Simulation summary

| Compound | Space group | Case | Theory | Remark | VBM depth below vacuum [eV] |
|---|---|---|---|---|---|
| diamond (C) | - | (111) slab, 12.3 Å film, hydrogen-capped | GGA-PBEsol | - | 3.55 |
| BiPO4 | Cmcm | (001) surface, 3.6 Å film | HSE06@PBE | - | 8.18 |
| rocksalt PbSe | Fm-3m, #225 | (001) slab, 15.4 Å film | r²SCAN | - | 4.58 |
| cubic CsLiCrO4 | F-43m, #216 | (110) slab, 14.5 Å film | GGA-PBE | doubtful | 6.27 |
| orthorhombic SiGe3 | Imm2, #44 | (010) slab, 19.6 Å film, hydrogen-capped | GGA-PBEsol | - | 4.19 |
| chalcopyrite MgSiN2 | - | (110) slab, 14.7 Å film | GGA-PBE | - | 5.30 |
| tetragonal CdPb3O4 | P4mm, #99 | two-dimensional (2D) nanosheet, 2 layers | HSE06@PBE | doubtful | 5.12 |
| tetragonal ZrGeO4 | I41/a, #88 | (001) slab, 5.3 Å film | LDA | - | 7.69 |